First-principles data

| crystal | space group | method | result |
|---|---|---|---|
| La6AsSe2S3 | C2/m | r2SCAN+rVV10 | elastic constant (C46) -13.7 GPa |
| Rb7O2I3 | Cmmm | r2SCAN+rVV10 | mean Bader charge (Rb) 0.78 e; mean Bader charge (O) -1.51 e; mean Bader charge (I) -0.82 e |
| PdAg2 | I4/mmm | r2SCAN meta-GGA | field gradient Vzz (Pd) 1.09 ×10²¹ V/m²; field gradient's asymmetry (Pd) 0.00; quadrupole coupling size (Pd) 17.4 MHz; highest NQR line (Pd) 5.21 MHz; field gradient Vzz (Ag) -0.64 ×10²¹ V/m²; field gradient's asymmetry (Ag) 0.00 |
| ZrIn5 | Cm | r2SCAN meta-GGA | absorption of a small sphere in water (400 to 700 nm) 8.5 μm²/μm³; absorption of a small sphere in water (700 to 1350 nm) 2.8 μm²/μm³ |